AuYOSe (Cmme)
functional: DFT-r2SCAN
hole effective mass (harmonic mean over directions): 0.319 m₀

V4NbGe (Cmmm)
functional: DFT-r2SCAN
computed band-gap energy: 0.00 eV

HgCs2Rb2P2 (R-3m)
functional: BLYP
m_e*: 0.27 m₀

TiSiC2 (Pmc21)
functional: SevenNet-0 (machine-learned potential)
ΔE_f: -0.25 eV per atom

Ga3YN4 (I-42m), keeping the InGa3N4 lattice
functional: DFT-PBEsol
remark: without LO-TO splitting
highest optical phonon frequency at Γ: 665 cm-1

GaAuZr (F-43m)
functional: WC
ΔE_f: -0.59 eV per atom

Hg2ZnMgSeTe3 (Pmm2)
functional: MACE-MPA-0 (machine-learned potential)
volume per atom: 32.9 Å³/atom

PbLi2GeSe3S (Cm)
functional: DFT-HSE06
ΔE_f: -0.84 eV per atom

CdScLaMg (F-43m), +2% axial strain in the [100] direction
functional: r2SCAN+D3(BJ)
volume per atom: 26.3 Å³/atom

Hf4RhAg (P4/mmm)
functional: DFT-PBEsol
remark: without LO-TO splitting
highest optical phonon frequency at Γ: 172 cm-1

HgZnCaF6 (Imm2)
functional: SevenNet-l3i5 (machine-learned potential)
minimum optical phonon frequency ω_min at the Γ point (imaginary modes negative): -77.14 cm-1

CuPN2 (I-42d)
functional: DFT (LDA)
static ε_r: 10.7